Simulation summary

| Formula | Symmetry | System | Functional | Minimum direct CB1–CB2 splitting near the CBM (HSE06, up to 5 eV) [eV] | Limited density-of-states mass md for electrons with the HSE06 hybrid functional [m0] |
|---|---|---|---|---|---|
| InAsSe3 | P3m1 | - | HSE | 0.93 | 0.21 |
| Cu2ZnGaSi2P3S3 | P31 | carriers: electrons | HSE | 0.01 | 1.95 |